DFT-HSE06 run on gallium nitride, antimony replacing gallium (SbGa), charge +1, spin 1/2, about C3v symmetry, nucleus: Ga with 4 N at 1.93 to 1.96 Å, 1.96 Å from the atom with the most spin, mean of 3 alike (remark: the isotropic part lacks core polarization) finished: ⁶⁹Ga A-tensor eigenvalue of least magnitude = -11.9 MHz, intermediate-magnitude principal value of the ⁶⁹Ga hyperfine tensor = -15.3 MHz, ⁶⁹Ga A-tensor eigenvalue of largest magnitude = -15.8 MHz
DFT-HSE06 run on β-gallium oxide, oxygen self-interstitial (O_i), charge -1, spin 1/2, about Ci symmetry, nucleus: Ga with 5 O at 1.86 to 2.00 Å, 2.0 Å from the atom with the most spin, mean of 2 alike (remark: this charge is never the stable one; the isotropic part lacks core polarization) finished: ⁶⁹Ga A-tensor eigenvalue of least magnitude = -78.9 MHz, intermediate-magnitude principal value of the ⁶⁹Ga hyperfine tensor = -80.2 MHz, ⁶⁹Ga A-tensor eigenvalue of largest magnitude = -83.8 MHz
DFT-HSE06 run on monoclinic IGZO in P2/m, No. 10, vacancy–aluminum defect pair (VZn–AlZn), Ga and Zn ordered in rows, charge 0, spin 1/2, about C1 symmetry, nucleus: Ga with 5 O at 1.87 to 2.17 Å, 1.9 Å from the atom with the most spin (remark: this charge is never the stable one; the isotropic part lacks core polarization) finished: ⁶⁹Ga A-tensor eigenvalue of least magnitude = -97.0 MHz, intermediate-magnitude principal value of the ⁶⁹Ga hyperfine tensor = -98.7 MHz, ⁶⁹Ga A-tensor eigenvalue of largest magnitude = -102 MHz
DFT-HSE06 run on gallium arsenide, vacancy–vacancy defect pair (VGa–VAs), charge +1, spin 1/2, about Cs symmetry, nucleus: Ga with 4 As at 2.41 to 2.51 Å, 4.6 Å from the atom with the most spin, mean of 2 alike (remark: sensitive to the k-mesh; rough, as it's sensitive to the k-mesh; the isotropic part lacks core polarization) finished: ⁶⁹Ga A-tensor eigenvalue of least magnitude = -16.4 MHz, intermediate-magnitude principal value of the ⁶⁹Ga hyperfine tensor = -16.7 MHz, ⁶⁹Ga A-tensor eigenvalue of largest magnitude = -17.8 MHz